{"compound": "Ba3HfTa4O15", "space_group": "Pc", "method": "r²SCAN", "bulk modulus [GPa]": 163}
{"compound": "Y3AsS2", "space_group": "Immm", "method": "r²SCAN", "bulk modulus [GPa]": 92}
{"compound": "Pd6Au3Pb intermetallic", "space_group": "P21/m", "method": "r²SCAN", "bulk modulus [GPa]": 154}
{"compound": "ThMn3Al2 intermetallic", "space_group": "Cmmm", "method": "r²SCAN", "bulk modulus [GPa]": 84}
{"compound": "β-manganese dioxide", "space_group": "P42/mnm", "method": "r²SCAN", "bulk modulus [GPa]": 256, "measured": "bulk modulus = 260 GPa (pyrolusite, isothermal)"}
{"compound": "Heusler Ni2NbGa", "space_group": "Fm-3m", "method": "r²SCAN", "bulk modulus [GPa]": 204}
{"compound": "Hf2In intermetallic", "space_group": "I4/mcm", "method": "r²SCAN", "bulk modulus [GPa]": 112}
{"compound": "BaGd2NiO5", "space_group": "Immm", "method": "r2SCAN+U", "bulk modulus [GPa]": 139}
{"compound": "zirconium palladium silicide (ZrPdSi)", "space_group": "Pnma", "method": "r²SCAN", "bulk modulus [GPa]": 172}
{"compound": "cobalt hafnium nitride (CoHf2N2)", "space_group": "I4/mmm", "method": "r²SCAN", "bulk modulus [GPa]": 257}
{"compound": "lithium copper iron oxide (LiCuFeO4)", "space_group": "Imma", "method": "r²SCAN", "bulk modulus [GPa]": 105}
{"compound": "Sc5AsSe4", "space_group": "Immm", "method": "r2SCAN+rVV10", "bulk modulus [GPa]": 91}
{"compound": "Y3MgAl2 intermetallic", "space_group": "P-3m1", "method": "r²SCAN", "bulk modulus [GPa]": 59}
{"compound": "Sc5BSe4", "space_group": "C2/m", "method": "r²SCAN", "bulk modulus [GPa]": 85}
{"compound": "yttrium silver sulfide (Y3AgS)", "space_group": "Pnma", "method": "r²SCAN", "bulk modulus [GPa]": 69}
{"compound": "InAl8 intermetallic", "space_group": "I4/mmm", "method": "r²SCAN", "bulk modulus [GPa]": 83}
{"compound": "CsCl-type YIr", "method": "r²SCAN", "bulk modulus [GPa]": 137}
{"compound": "gamma-Y2Si2O7", "space_group": "P21/c", "method": "r²SCAN", "bulk modulus [GPa]": 143, "measured": "bulk modulus = 112 GPa (γ, ceramic)"}
{"compound": "Ti6CN", "space_group": "C2", "method": "r²SCAN", "bulk modulus [GPa]": 129}
{"compound": "Sc10As3Se3", "space_group": "P-62m", "method": "r²SCAN", "bulk modulus [GPa]": 91}
{"compound": "Y4ZrN5", "space_group": "I4/m", "method": "r2SCAN+rVV10", "bulk modulus [GPa]": 191}
{"compound": "tungsten oxide (W3O8)", "space_group": "Pbam", "method": "r²SCAN", "bulk modulus [GPa]": 209}
{"compound": "ScZr2In", "space_group": "P4/mmm", "method": "r2SCAN+rVV10", "bulk modulus [GPa]": 87}
{"compound": "actinium ruthenium oxide (Ac2RuO6)", "space_group": "P21/c", "method": "r²SCAN", "bulk modulus [GPa]": 77}